Calculated properties

zinc-blende carborundum by DFT (LDA) -> direction-averaged optical dielectric constant 6.970, zero-frequency electronic refractive index (directional average) 2.640, optical anisotropy Δn (ne − no) 0.000 [experiment: electronic permittivity 6.5 (3C), refractive index 2.65 (cubic, at 589 nm); SiC (hexagonal (synthetic moissanite), P63mc): size of the birefringence 0.043 (single crystal, at 589 nm)]